DFT results

HSE06 gives the N(O)–N(O) complex in m-hafnia (charge +2, spin 1, on the O site with 3 Hf at a mean 2.08 Å and the O site with 3 Hf at a mean 2.08 Å, about C1 symmetry, nucleus: Hf with 6 O at 2.06 to 2.22 Å and 1 N at 2.26 Å, 2.26 Å from the atom with the most spin) (remark: the isotropic part lacks core polarization) a principal component of A(¹⁷⁷Hf) with the smallest absolute value of 27.3 MHz, a principal component of A(¹⁷⁷Hf) with the second-largest magnitude of 27.6 MHz and a principal component of A(¹⁷⁷Hf) with the largest absolute value of 38.4 MHz.

HSE06 predicts that the point defect V(Hf) in zircon-type hafnium orthosilicate (charge +2, spin 1, about C2 symmetry, nucleus: Hf with 8 O at 2.11 to 2.29 Å, 4.23 Å from the atom with the most spin, mean of 2 alike) (remark: the state is in doubt; the isotropic part lacks core polarization) has a principal component of A(¹⁷⁷Hf) with the smallest absolute value of -0.48 MHz, a principal component of A(¹⁷⁷Hf) with the second-largest magnitude of -0.64 MHz and a principal component of A(¹⁷⁷Hf) with the largest absolute value of -0.70 MHz.

HSE06 gives the point defect Fe(Hf) in HfZrO₄ (HZO) (Pc) (polar orthorhombic phase, Hf and Zr in alternate (001) planes, charge -1, spin 5/2, about C1 symmetry, nucleus: Hf with 7 O at 2.03 to 2.30 Å, 3.71 Å from the atom with the most spin) (remark: hardly checked against measurements for such a metal; the isotropic part lacks core polarization) a principal component of A(¹⁷⁷Hf) with the smallest absolute value of 1.19 MHz, a principal component of A(¹⁷⁷Hf) with the second-largest magnitude of 1.24 MHz and a principal component of A(¹⁷⁷Hf) with the largest absolute value of 1.85 MHz.